First-principles data

Be1 Os1 W1 (No. 46)
functional: r²SCAN
calculated band gap: 0.0 eV

Bi1 In1 Na2 S4 (No. 13)
functional: r²SCAN
density: 4.65 g/cm³
energy above competing phases: 55 meV/atom
cohesive energy: 3.27 eV/atom

Ge1 N4 Si1 Th1 (No. 82)
functional: r²SCAN
net magnetic moment: 0.0 μB per atom

YIr4Cd (F-43m)
functional: PBE
formation energy: -0.4 eV per atom

NaCaSbO4 (Pmc21)
functional: r2SCAN, of the electrons alone, at long wavelengths
refractive index: 1.829
birefringence: 0.152

zirconium tin carbide MAX phase
functional: r²SCAN
resistivity at 300 K: 17 μΩ cm

Al11 Mo1 (No. 162)
functional: PBEsol, Reuss's bound at 300 K
Reuss bulk modulus at 300 K by PBEsol: 91.8 GPa

Cl1 Ga1 Se1 (No. 29)
functional: a calculation of effective masses (r2SCAN on HSE06+D3's structure, without spin-orbit coupling)
mean hole mass: 1.77 mₑ
density-of-states mass of the electrons: 0.42 mₑ
electron mass in the lightest direction: 0.35 mₑ
electron mass in the heaviest direction: 0.50 mₑ
electrons' distance to the next band at their edge: 0.45 eV
density-of-states mass of the holes: 4.07 mₑ